First-principles data

hybrid DFT (HSE06) predicts that an In substitutional on Sn (In(Sn)) in CaSnF6 (Fm-3m, no. 225) (1-in-4 replacement) has a calculated maximum gap around the Fermi energy of 7.173 eV, a calculated HOMO-LUMO gap of 0.677 eV, a net spin magnetisation per cell of 1 μ_B and a max. atomic spin moment ms of 0.153 μ_B.
r2SCAN+SOC gives RuPdGa2 (P4/mmm) a mean density of states in a window of roughly ±0.2 eV centred on EF of 0.229 states/eV per atom and a Fermi-surface average of vF of 7.760 10⁵ m/s.
DFT (LDA) gives Ti5Mo (P-1, no. 2) a mean density of states in a window of roughly ±0.2 eV centred on EF of 1.283 states/eV per atom.
DFT-PBEsol gives a S substitutional on O (S(O)) (site 4 of 4) in La2ZnO4 (P-1, no. 2) (1-in-16 replacement) a calculated maximum gap around the Fermi energy of 2.954 eV and a calculated HOMO-LUMO gap of 2.954 eV.
r2SCAN-L gives Sr2PbSnO6 (P21/c, no. 14) a calculated band gap of 1.44 eV.
HSE06+D3 gives a nanosheet of silicon(IV) selenide (P-4m2, no. 115) (2-layer stack) an effective mass of electrons of 0.24 mₑ.
hybrid DFT (HSE06) gives a neutral Al vacancy (4-fold site) in Sr2Pt4CuAl3 (P-4m2) (30-atom cell) a mean density of states in a window of roughly ±0.4 eV centred on EF of 0.335 states/eV per atom.
r2SCAN+SOC gives a neutral vacant Ir site (Va(Ir)) in BaIr2BP (I4mm, no. 107) (vs. pure elements, 25 atoms/cell) (remark: doubtful: it includes the strain energy of another functional's geometry) an energy of formation of 2.25 eV.
DFT (r2SCAN) gives bismuth oxysulphide(001) (Pnnm, no. 58) (9.5 Å thick) a surface energy γ of 0.71 J m-2.
HSE12s gives a nanosheet of Mo2Se3Te (P2/m, no. 10) (thickness 1 layer) (remark: doubtful) an electron affinity of 4.04 eV.
BLYP gives a Hf substitutional on Ti (Hf(Ti)) in Zr3TiWSi3 (P-6c2, no. 188) (1-in-4 replacement) (remark: doubtful: it includes the strain energy of another functional's geometry) a ΔE_sub of 0.32 eV.
hybrid DFT (HSE06) predicts that Pb5Se2Te3(100) (I4/mmm, no. 139) (8.9 Å thick) has a calculated band gap of 1.27 eV.